We ran MACE-MPA-0 (machine-learned potential) on AuNb3N (Pm-3m) and found that its enthalpy of formation is -0.62 eV atom⁻¹.

We ran AM05 on chalcopyrite MgSiAs2 (I-42d) and found that its average volume per atom is 23.5 Å³/atom.